Computed values

We ran rev-vdW-DF2 on SnZn$_3$Se$_2$Te$_2$ [Pm, monoclinic] and found that its average Zn-site bond length (3 nearest neighbors) is 2.712 Å.